- Cl at the Σ9 (221)[1-10] symmetric tilt boundary in face-centred cubic Ir, 1.13 solutes per nm² of boundary: r2SCAN (remark: this method missed its lab check) segregation energy at the most stable site, relative to the most stable site in bulk Ir (negative = bound) -1.86 eV